MnZrO₄ (P2/c, #13)
functional: r²SCAN+U and HSE06
highest polar longitudinal frequency: 780 cm-1

CdZnO₂ (Cmc2₁, #36)
functional: r2SCAN
highest polar longitudinal frequency: 544 cm-1

paramelaconite (Cu₄O₃)
functional: PBEsol+U
highest polar longitudinal frequency: 657 cm-1

Bi₂OF₄ (C2/c, #15)
functional: r2SCAN
highest polar longitudinal frequency: 529 cm-1

FeV3(PO4)6 (R3)
functional: r²SCAN+U and HSE06
highest polar longitudinal frequency: 1255 cm-1

Ba₆PdSe₅ (C2/m, #12)
functional: r²SCAN and r²SCAN+rVV10
highest polar longitudinal frequency: 168 cm-1

CaTe2O5 (P21/c)
functional: r2SCAN
highest polar longitudinal frequency: 796 cm-1

spinel Y₂CdSe₄
functional: r²SCAN and r²SCAN+rVV10
highest polar longitudinal frequency: 246 cm-1

BaZnFeF₇ (P2₁/c, #14)
functional: r²SCAN+U and HSE06
highest polar longitudinal frequency: 582 cm-1

Fe₃F₈·2H₂O (P1̄, #2)
functional: r²SCAN+U and HSE06
highest polar longitudinal frequency: 3674 cm-1

raspite-type PbWO₄
functional: r2SCAN
highest polar longitudinal frequency: 902 cm-1

(H₃O)Al(H₅O₂)F₅·2H₂O (Pc, #7)
functional: r²SCAN and r²SCAN+rVV10
highest polar longitudinal frequency: 3520 cm-1